a-Ge34Sb9Se43Si14 was studied in r2SCAN+D3 (remark: a learned potential made the glass), where its formation energy per atom equals -0.116 eV/atom.
a-Sr0.52Si0.36Y0.12O1.42 was studied in DFT (r2SCAN) (remark: a learned potential made the glass), where its formation energy per atom equals -3.248 eV/atom.